formula, space group, case, method, remark, result
wurtzite zinc oxide, -, "Pt dopant on a Zn site, neutral charge state, 2 unpaired e⁻, Pt relaxed off the lattice site, 1e20 cm⁻³", r2SCAN + T-matrix and Boltzmann transport, "this method missed its lab check; leaves out scattering by the defect's spin or reorientation; rough, as an atom is too loosely held to be harmonic", mean phonon-defect scattering rate at 1.5 THz (mass perturbation only) 9.8 ns⁻¹; mean phonon-defect scattering rate at 2 THz (mass perturbation only) 82 ns⁻¹; mean phonon-defect scattering rate at 3 THz (mass perturbation only) 29 ns⁻¹; mean phonon-defect scattering rate at 4 THz (mass perturbation only) 26 ns⁻¹
wurtzite indium nitride, P63mc, "Zr dopant on an In site, N_defect = 1e20 cm^-3, charge state +1, free-carrier scattering omitted", r2SCAN + T-matrix and Boltzmann transport, this method missed its lab check on dopants that give free carriers, mean phonon-defect scattering rate at 0.5 THz (mass perturbation only) 0.00085 ns⁻¹; mean phonon-defect scattering rate at 1 THz (mass perturbation only) 0.014 ns⁻¹; mean phonon-defect scattering rate at 1.5 THz (mass perturbation only) 0.074 ns⁻¹; mean phonon-defect scattering rate at 2 THz (mass perturbation only) 0.27 ns⁻¹; mean phonon-defect scattering rate at 3 THz (mass perturbation only) 3.2 ns⁻¹; mean phonon-defect scattering rate at 4 THz (mass perturbation only) 5.9 ns⁻¹